- Cu3PS4 (Pmn21): GGA-PBEsol ρ_calc 4.34 g cm⁻³, decomposition energy (negative if stable) -67 meV/atom
- CsNa2AsO4 (I-42m): Boltzmann equation in r2SCAN+rVV10 off-diagonal share of the lattice thermal conductivity at 300 K from r2SCAN Boltzmann transport 15.00 %, ratio of maximum to minimum directional lattice thermal conductivity at 300 K from the Boltzmann transport equation with the r2SCAN functional 1.23, κ_lat along the lowest-conductivity axis (T = 300 K, BTE, r²SCAN) 1.49 W/m-K, average phonon linewidth-to-frequency ratio at 300 K from the Boltzmann transport equation with r2SCAN 4.60 %, r²SCAN+rVV10 κl,avg at T = 300 K 1.71 W/m-K